Simulation summary

vacuum-separated Hf0.5Zr0.5O2 (-111) slab containing 3 cation layers and constructed from the monoclinic structure (space group P21/c), ordering: alternating Hf/Zr planes, surface substitution: O → 2 F, substitutions per face per cell: 4, cell area: 44 Å² / r²SCAN+rVV10 (remark: not checked against measurements) / mean bond distance for surface fluorine with 1 nearest-neighbour cation 1.88 angstrom / average Bader charge q(F) at surface sites with 1 nearest-neighbour cation -0.65 e / average metal–fluorine bond distance for surface F bonded to 2 cations 2.15 angstrom / average Bader charge of 2-fold coordinated surface F -0.72 e / average metal–fluorine bond distance for surface F bonded to 3 cations 2.24 angstrom / average Bader charge of 3-fold coordinated surface F -0.79 e
isolated slab of 8 cation layers cleaved from bulk α-Al2O3 (corundum, R-3c) along the (0001) plane, HF adsorbed on both surfaces at 2 per 20 Å² each, indexed to lattice parameters 4.8, 4.8 and 13.0 Å / r²SCAN+rVV10 (remark: not checked against measurements; sensitive to the arrangement of H) / mean bond length of F bound to 1 cation (at the face with the lower vacuum level) 1.73 Å / mean Bader charge of F bound to 1 cation (at the face with the lower vacuum level) -0.84 e / mean d(M–F_3c) on the lower-E_vac face 1.99 angstrom / ⟨q_Bader⟩ of F bound to 3 cations at the lower-E_vac surface -0.91 e / mean d(M–O_3c) on the lower-E_vac face 1.81 angstrom / ⟨q_Bader⟩ of O bound to 3 cations at the lower-E_vac surface -1.65 e
c-CeO2(110) (fluorite, Fm-3m, free-standing slab, 8 cation layers), F substituted for O at 2 F per O, 1 O replaced per 42 Å² on each face / r²SCAN+rVV10 (remark: not checked against measurements) / mean bond distance for surface fluorine with 1 nearest-neighbour cation 2.06 angstrom / average Bader charge q(F) at surface sites with 1 nearest-neighbour cation -0.66 e / average metal–fluorine bond distance for surface F bonded to 3 cations 2.47 angstrom / average Bader charge of 3-fold coordinated surface F -0.77 e / average metal–oxygen bond distance for surface O bonded to 3 cations 2.27 angstrom / average Bader charge of 3-fold coordinated surface O -1.13 e
free-standing HfO2 slab (parent phase: polar orthorhombic Pca21, orientation: (101), cation layers: 4), polarization along c, 1 F⁻ adsorbed on the positive surface and 1 O replaced by F on the negative surface per 36 Å² cell / r²SCAN+rVV10 (remark: not checked against measurements) / mean bond length of F bound to 1 cation (at the polarization's negative face) 1.91 Å / mean Bader charge of F bound to 1 cation (at the polarization's negative face) -0.70 e / mean M–(μ_3-O) bond distance on the face with negative bound charge 2.11 angstrom / mean Bader charge on O atoms coordinated to 3 cations on the negatively poled surface -1.31 e
suspended 6-cation-layer-thick TiO2 membrane cut parallel to the (001) plane of anatase (I41/amd), 2×2 cell, with 1 × (O replaced by 2 F) on each face per 57 Å² cell / r²SCAN+rVV10 (remark: not checked against measurements) / mean bond distance for surface fluorine with 1 nearest-neighbour cation 1.77 angstrom / average Bader charge q(F) at surface sites with 1 nearest-neighbour cation -0.61 e / average metal–fluorine bond distance for surface F bonded to 2 cations 2.07 angstrom / average Bader charge of 2-fold coordinated surface F -0.73 e / average metal–oxygen bond distance for surface O bonded to 2 cations 1.91 angstrom / average Bader charge of 2-fold coordinated surface O -1.09 e
vacuum-separated ZrO2 (110) slab containing 8 cation layers and constructed from the monoclinic structure (space group P21/c), HF adsorbed on both faces, 1 per 39 Å² on each / r²SCAN+rVV10 (remark: not checked against measurements) / mean bond distance for surface fluorine with 1 nearest-neighbour cation 1.94 angstrom / average Bader charge q(F) at surface sites with 1 nearest-neighbour cation -0.73 e / average metal–oxygen bond distance for surface O bonded to 3 cations 2.10 angstrom / average Bader charge of 3-fold coordinated surface O -1.30 e / avg. M–OH bond length (surface OH, bound to 2 cations) 2.17 angstrom / mean net Bader charge of OH bridging 2 cations at the surface -0.69 e